Simulation summary

Crystal & Case & Method & Remark & E_seg (vs. middle of the film, negative = favorable) [eV per Ti] \\
\hline
t-ZrO2 (101) slab in vacuum (P42/nmc, 6 cation layers) & indexed on a 3.6 × 3.6 × 5.2 Å cell, bare, doped with 1 Ti for Zr per 45 Å² cell, dopants in the outermost cation layer & PBEsol on r²SCAN+rVV10 geometries & the same calculation in r2SCAN+rVV10 missed its lab check & -0.041 \\
t-Hf0.5Zr0.5O2 (101) slab in vacuum (P42/nmc, 6 cation layers) & indexed on a 3.6 × 3.6 × 5.2 Å cell, Hf and Zr in alternate planes, bare, doped with 1 Ti for Hf per 45 Å² cell, dopants in the second cation layer & one-shot HSE06 on r²SCAN+rVV10 orbitals and geometries & the same calculation in r2SCAN+rVV10 missed its lab check & -0.133 \\